First-principles data

## Cs₃Ce₂US₆ in C2/m, no. 12
r²SCAN+rVV10 results
me* along b: 0.53 m₀
electron effective mass along [100]: 0.53 m₀
me* (⊥ ab): 0.63 m₀

## CsRb₂MoCl₆ in Pmmn, no. 59
r²SCAN+U+rVV10 results
magnitude of the Rb quadrupole coupling constant: 8.57 MHz
highest NQR transition frequency for Rb: 4.68 MHz
principal EFG component Vzz at the Mo site: -0.25 ×10²¹ V/m²
Mo quadrupolar asymmetry parameter ηQ: 0.27
magnitude of the Mo quadrupole coupling constant: 0.131 MHz
highest NQR transition frequency for Mo: 0.039 MHz

## C7H5ClO2Os in P21/c
r²SCAN+rVV10 results
spin-orbit-corrected cohesive energy E_coh: 5.31 eV atom⁻¹

## beta-Ni2As2O7 in C2/m
r²SCAN+U results
C46: 1.0 GPa